DFT results

Calculations on gaseous AcOtBu⁺ (doublet, cation of: tert-butyl acetate) with ωB97X-D3(BJ) yield a ZPVE of 4.688 eV.
With ωB97X-D3(BJ), we obtain for gaseous MoMe(CO) (name: carbonyl(methyl)molybdenum) a ZPVE of 1.110 eV, a lowest harmonic vibrational wavenumber of 44 cm^-1 and a highest harmonic vibrational frequency of 3077 cm^-1.
Calculations on gaseous TaOF⁻ (doublet, anion of: fluorooxotantalum) with ωB97X-D3(BJ) yield a ZPVE of 0.103 eV.
With ωB97X-D3(BJ), we obtain for gaseous Si(iBu)Cl2 (name: dichloro(isobutyl)silicon) a ZPVE of 3.444 eV.
With ωB97X-D3(BJ), we obtain for gaseous IrBr3⁺ (quartet, cation of: iridium tribromide) (remark: a ground state's spin is unsure) a ZPVE of 0.072 eV.
Calculations on gaseous Si2F6⁺ (doublet, cation of: hexafluorodisilane) with ωB97X-D3(BJ) yield a ZPVE of 0.528 eV and a highest harmonic vibrational frequency of 1118 cm^-1.
Calculations on gaseous SnMe3(NSi2H6) (name: (disilylamido)trimethyltin) with ωB97X-D3(BJ) yield a ZPVE of 4.523 eV.
Calculations on gaseous Rh(hfac)⁺ (doublet, cation of: (hexafluoroacetylacetonato)rhodium) with ωB97X-D3(BJ) yield a ZPVE of 1.868 eV.
Calculations on gaseous ZnH(CF3) (name: hydrido(trifluoromethyl)zinc) with ωB97X-D3(BJ) yield a ZPVE of 0.534 eV, a lowest harmonic vibrational wavenumber of 162 cm^-1 and a highest harmonic vibrational frequency of 1977 cm^-1.
With ωB97X-D3(BJ), we obtain for gaseous HfCl2(NH2)2⁺ (doublet, cation of: diamidodichlorohafnium) a ZPVE of 1.414 eV.
Calculations on gaseous TiCl2Br⁻ (triplet, anion of: bromodichlorotitanium) with ωB97X-D3(BJ) yield a ZPVE of 0.074 eV.
With ωB97X-D3(BJ), we obtain for gaseous OsCl⁺ (quintet, cation of: osmium monochloride) a ZPVE of 0.029 eV and a harmonic vibrational frequency of 473 cm^-1.
Calculations on gaseous TaCl4Br⁺ (doublet, cation of: bromotetrachlorotantalum) with ωB97X-D3(BJ) yield a ZPVE of 0.173 eV, a lowest harmonic vibrational wavenumber of 24 cm^-1 and a highest harmonic vibrational frequency of 471 cm^-1.
With ωB97X-D3(BJ), we obtain for gaseous SeMe(SH)⁻ (doublet, anion of: methyl(sulfanyl)selenium) a ZPVE of 1.220 eV, a lowest harmonic vibrational wavenumber of 59 cm^-1 and a highest harmonic vibrational frequency of 3155 cm^-1.
Calculations on gaseous InH2(NHtBu)⁺ (doublet, cation of: (tert-butylamido)dihydridoindium) with ωB97X-D3(BJ) yield a ZPVE of 4.076 eV.
Calculations on gaseous WF6(NHMe2)⁺ (doublet, in loosely held pieces, cation of: (dimethylamine)hexafluorotungsten) with ωB97X-D3(BJ) yield a ZPVE of 2.893 eV.
With ωB97X-D3(BJ), we obtain for gaseous AlH2(OSiMe3)⁻ (doublet, anion of: dihydrido(trimethylsiloxo)aluminium) a ZPVE of 3.472 eV.
With ωB97X-D3(BJ), we obtain for gaseous BCl(OH) (name: chloro(hydroxo)boron) a ZPVE of 0.493 eV.
Calculations on gaseous SiMe2F2⁺ (doublet, cation of: difluorodimethylsilane) with ωB97X-D3(BJ) yield a ZPVE of 2.106 eV.
With ωB97X-D3(BJ), we obtain for gaseous Pt(MeCp)Me2⁻ (singlet, anion of: dimethyl(methylcyclopentadienyl)platinum) a ZPVE of 4.956 eV.
With ωB97X-D3(BJ), we obtain for gaseous Ge(OEt)2⁺ (doublet, rearranged, cation of: diethoxogermanium) a ZPVE of 3.779 eV.
Calculations on gaseous Ge(iPr)Cl3 (name: trichloro(isopropyl)germane) with ωB97X-D3(BJ) yield a ZPVE of 2.698 eV.
With ωB97X-D3(BJ), we obtain for gaseous AlCl(NiPr2)⁻ (singlet, anion of: chloro(diisopropylamido)aluminium) a ZPVE of 5.343 eV.
With ωB97X-D3(BJ), we obtain for gaseous AgH⁻ (doublet, anion of: silver monohydride) a ZPVE of 0.088 eV and a harmonic vibrational frequency of 1418 cm^-1.
With ωB97X-D3(BJ), we obtain for gaseous SiH(OMe)3 (name: trimethoxysilane) a ZPVE of 3.754 eV.
Calculations on gaseous HfOCl2 (name: dichlorooxohafnium) with ωB97X-D3(BJ) yield a ZPVE of 0.128 eV.
With ωB97X-D3(BJ), we obtain for gaseous IrCp2⁺ (singlet, cation of: bis(cyclopentadienyl)iridium) a ZPVE of 4.711 eV.
Calculations on gaseous BH2(SiMe3)⁺ (doublet, rearranged, cation of: (trimethylsilyl)borane) with ωB97X-D3(BJ) yield a ZPVE of 3.595 eV.
With ωB97X-D3(BJ), we obtain for gaseous (CH2SiH2)3 (name: 1,3,5-trisilacyclohexane) a ZPVE of 3.675 eV.
With ωB97X-D3(BJ), we obtain for gaseous Te(NH2) (name: amidotellurium) a ZPVE of 0.667 eV.
With ωB97X-D3(BJ), we obtain for gaseous CHF2CF2CHF2⁺ (doublet, cation of: 1,1,2,2,3,3-hexafluoropropane) a ZPVE of 1.536 eV.
Calculations on gaseous IrCp(CO)(CNMe)⁺ (doublet, cation of: carbonyl(cyclopentadienyl)(methyl isocyanide)iridium) with ωB97X-D3(BJ) yield a ZPVE of 3.882 eV.